DFT results

At the HSE level, C on As's site next to a vacancy of As in zinc-blende GaAs [F-43m] (charge -1, spin 1/2, about C1 symmetry, nucleus: Ga with 4 As at 2.45 to 2.46 Å, 4.14 Å from the atom with the most spin) (remark: this charge is never the stable one; the isotropic part lacks core polarization) shows an isotropic hf interaction constant a of ⁶⁹Ga of 148 MHz and a b(⁶⁹Ga) (axial hf term, A∥ = a + 2b) of 6.10 MHz.

At the DD-PBE0 on HSE06 geometries level, the Ga_P defect in gallium phosphide (charge -1, spin 1/2, about Cs symmetry, nucleus: Ga with 4 Ga at 2.35 to 2.52 Å, part of the defect and with the most spin) (remark: the isotropic part lacks core polarization) shows an isotropic hf interaction constant a of ⁶⁹Ga of -48.2 MHz and a b(⁶⁹Ga) (axial hf term, A∥ = a + 2b) of 81.5 MHz.

At the r2SCAN on HSE06 geometries level, the Ca_Ga-Mg_Ga complex in gallium nitride (charge 0, spin 1, about C1 symmetry, nucleus: Ga with 4 N at 1.93 to 1.95 Å, 5.38 Å from the atom with the most spin) (remark: the isotropic part lacks core polarization; in a test radical the isotropic part was over 25% off the all-electron value) shows an isotropic hf interaction constant a of ⁶⁹Ga of -43.3 MHz and a b(⁶⁹Ga) (axial hf term, A∥ = a + 2b) of 1.23 MHz.

At the DD-PBE0 on HSE06 geometries level, the Ti_Ga-Zn_Ga complex in monoclinic gallium oxide (charge +1, spin 1/2, on the Ga site with 4 O at a mean 1.84 Å and the Ga site with 6 O at a mean 2.00 Å, about C1 symmetry, nucleus: Ga with 4 O at 1.82 to 1.87 Å, 3.24 Å from the atom with the most spin) (remark: the isotropic part lacks core polarization) shows an isotropic hf interaction constant a of ⁶⁹Ga of -24.2 MHz and a b(⁶⁹Ga) (axial hf term, A∥ = a + 2b) of 0.55 MHz.

At the PBEsol on HSE06 geometries level, N on O's site next to a vacancy of In in InGaZnO4 [P2/m] (Ga and Zn ordered in rows, charge +1, spin 1/2, on the In site with 6 O at a mean 2.19 Å and the O site with 1 Ga and 3 In at a mean 2.15 Å, about C1 symmetry, nucleus: Ga with 5 O at 1.86 to 2.11 Å, 2.95 Å from the atom with the most spin) (remark: the isotropic part lacks core polarization) shows an isotropic hf interaction constant a of ⁶⁹Ga of 37.1 MHz and a b(⁶⁹Ga) (axial hf term, A∥ = a + 2b) of 2.13 MHz.

According to PBEsol on HSE06 geometries, the Ga_Zr-v_O complex in monoclinic zirconia (charge -2, spin 1/2, on the O site with 3 Zr at a mean 2.09 Å, about C1 symmetry, nucleus: Ga with 2 O at 1.93 to 2.14 Å, part of the defect, 2.99 Å from the atom with the most spin) (remark: the isotropic part lacks core polarization) has an isotropic hf interaction constant a of ⁶⁹Ga of -88.0 MHz and a b(⁶⁹Ga) (axial hf term, A∥ = a + 2b) of 12.0 MHz.